We ran ωB97M-V/SMD//B3LYP-D4 with no outer waters on [HfF7]³⁻ in aqueous solution (capped trigonal prismatic, singlet) and found that its minimum Hf–F Wiberg bond order is 0.48 and its largest WBI among the Hf–F bonds is 0.52.